Computed values

## HfF4(100) surface, reaction Hf(SCH3)2* + F* + CH3SH(g) → Hf(SCH3)3* + HF(g) at a top Hf atom (originally bonded to 6 F), lateral cell area of 1.52 nm²
HSE06-D3(BJ)//r²SCAN+rVV10 results
remark: not checked against measurements; a state may be metastable
ΔE_rxn for the ligand-uptake step: 0.69 eV

## tantalum(III) nitride (TaN) (No. 187), Ru diffusion by exchange with a vacancy, substituting for Ta, as a complex with a vacant Ta site
optB86b-vdW on r²SCAN geometries results
remark: the same calculation in r2SCAN missed its lab check
Q at fixed vacancy concentration: 2.50 eV